Q: What does RPBE ΔSCF on r2SCAN+rVV10 geometries give for a surface Mo atom (bonded to 10 Mo, and to C and O of the adsorbate; 0.1 Å above the adsorbate-free surface's top heavy atom) beside reacted COS (split into CO (on Mo) and S (on Mo)) on clean Mo(110) surface (surface concentration Γ = 0.89 nm⁻²) (remark: its lab check passed, but had no case like this; other products may be lower)?
A: The Mo 3d5/2 XPS peak position on a Fermi-referenced binding-energy scale calibrated with one measured line is 227.82 eV and the Mo 3d5/2 chemical shift referenced to the substrate's own Mo 3d5/2 line is -0.08 eV.